Computed values

PBEsol gives monoclinic Pt3Cd4 in C2/m ((001) plane strained biaxially by -1.5%) a density of states at the Fermi energy of 0.418 states/eV per atom.

PBE predicts that hexagonal TiGe2 in P6/mmm (remark: doubtful) has a density of states at the Fermi energy of 0.581 states/eV per atom.

PBEsol predicts that orthorhombic CuCoPtNi in Pmmm ((100) plane strained biaxially by +0.75%) has a density of states at the Fermi energy of 1.353 states/eV per atom, a ⟨v_F⟩ of 2.540 10⁵ m/s, a spin polarization near the Fermi level of -64.21 % and a maximum local spin moment of 1.770 μB.

PBE gives rhombohedral NbSiGeC in R3m a density of states at the Fermi energy of 0.582 states/eV per atom and a ⟨v_F⟩ of 4.486 10⁵ m/s.

LDA gives hexagonal Ni6AlSn2 in P-62m a density of states at the Fermi energy of 0.552 states/eV per atom.

PBEsol gives rhombohedral TaZrSi2 in R-3m ((0001) plane strained biaxially by -1%) a density of states at the Fermi energy of 0.647 states/eV per atom, a ⟨v_F⟩ of 5.096 10⁵ m/s, an E_strained − E_unstrained of 1.092 meV atom⁻¹ and an average in-plane stress (σ_xx + σ_yy)/2 (tensile > 0) of -1.150 GPa.

r2SCAN+rVV10 gives Ga2NP in P3m1 (+1.5% biaxial strain in the (0001) plane) a density of states at the Fermi energy of 0.068 states/eV per atom.

revPBE gives a free-standing 2D crystal of TiSnS2Se2 a density of states at the Fermi energy of 0.228 states/eV per atom.

PBEsol gives Ga2PSb in R-3m a density of states at the Fermi energy of 0.428 states/eV per atom and a ⟨v_F⟩ of 11.58 10⁵ m/s.

PW91 predicts that orthorhombic Pt2GeSi in Pmn2_1 has a density of states at the Fermi energy of 0.224 states/eV per atom.

PBE predicts that tetragonal Cs2ZrF4Br2 in P4/mmm has a density of states at the Fermi energy of 0.431 states/eV per atom, a second-order elastic constant C11 of 56.51 GPa, a second-order elastic constant C12 of 13.75 GPa, a second-order elastic constant C13 of 2.25 GPa, a second-order elastic constant C33 of 14.38 GPa and a second-order elastic constant C44 of 2.32 GPa.

LDA (VWN) gives LiAg3 in P63/mmc a density of states at the Fermi energy of 0.319 states/eV per atom.

PBE predicts that PrN in Fm-3m has a density of states at the Fermi energy of 1.663 states/eV per atom, a ⟨v_F⟩ of 0.731 10⁵ m/s, a spin polarization near the Fermi level of 90.07 %, a G_Hill of 69.51 GPa, an isotropic Young's modulus in the Voigt–Reuss–Hill (VRH) scheme of 174.4 GPa and a second-order elastic constant C11 of 216.6 GPa.

PBEsol gives cubic CuW3 in Fm-3m a density of states at the Fermi energy of 1.144 states/eV per atom.

PBEsol gives HgPb2Sn in Cm (at 3 GPa) a density of states at the Fermi energy of 0.475 states/eV per atom and a ⟨v_F⟩ of 10.80 10⁵ m/s.

PBE gives Mo4HgPb in C2/m (at 12 GPa) a density of states at the Fermi energy of 0.675 states/eV per atom.